Simulation summary

According to HSE06 hybrid DFT, Pd on Mg's site in MgAl2O4 spinel (Fd-3m) has a nearest-neighbor Pd-O distance (charge state +2) of 1.89 Å, an off-center displacement of Pd (charge state +2) of 0.12 Å, a nearest-neighbor Pd-O distance (charge state +1) of 1.99 Å, an off-center displacement of Pd (charge state +1) of 0.00 Å, a nearest-neighbor Pd-O distance (charge state 0) of 2.05 Å and an off-center displacement of Pd (charge state 0) of 0.07 Å.
At the DD-RSH-CAM level, a Pd atom occupying a Mg lattice site (Pd_Mg) in MgZnO2 (Pmc2_1) (an ordered alloy) shows a nearest-neighbor Pd-O distance (charge state 0) of 2.12 Å, an off-center displacement of Pd (charge state 0) of 0.11 Å, a nearest-neighbor Pd-O distance (charge state -1) of 2.15 Å and an off-center displacement of Pd (charge state -1) of 0.37 Å.
According to DD-RSH-CAM, a Pd atom occupying a Ti lattice site (Pd_Ti) in anatase titania (I4_1/amd) has a nearest-neighbor Pd-O distance (charge state -1) of 1.97 Å, an off-center displacement of Pd (charge state -1) of 0.00 Å, a nearest-neighbor Pd-O distance (charge state -2) of 1.96 Å, an off-center displacement of Pd (charge state -2) of 0.71 Å, a nearest-neighbor Pd-O distance (charge state -3) of 2.08 Å and an off-center displacement of Pd (charge state -3) of 0.31 Å.
According to HSE06 hybrid DFT, Pd at an interstitial site (Pd_i) in ferroelectric LN (R3c) (remark: the guest may have taken a host atom's site; this charge state isn't settled) has a nearest-neighbor Pd-O distance (charge state +4) of 1.96 Å, a nearest-neighbor Pd-O distance (charge state +3) of 2.00 Å, a nearest-neighbor Pd-O distance (charge state +2) of 2.17 Å, a nearest-neighbor Pd-O distance (charge state +1) of 2.15 Å and a nearest-neighbor Pd-O distance (charge state 0) of 2.05 Å.